First-principles data

Calculations on a silicon-for-molybdenum substitution in hexagonal CGa2Mo2 (space group P6_3/mmc) (site fraction 1/16) with DFT-PBEsol (remark: doubtful) yield a ΔE_sub of 2.49 eV.
With DFT-PBEsol, we obtain for an yttrium-for-titanium substitution in delta′-NTi2 (space group I4_1/amd) (site fraction 1/20) a ΔE_sub of 1.56 eV.
With DFT-PBEsol, we obtain for Al substituting for Sn in Cu10Sn3 (space group P63/m) (1 in 6) (remark: doubtful) a ΔE_sub of -0.66 eV.
Calculations on a niobium-for-molybdenum substitution (6-fold site) in monoclinic Ge6Mo9W (space group C2) (site fraction 1/18) with r²SCAN+rVV10+SOC (remark: doubtful: it includes the strain energy of another functional's geometry) yield a ΔE_sub of -0.43 eV.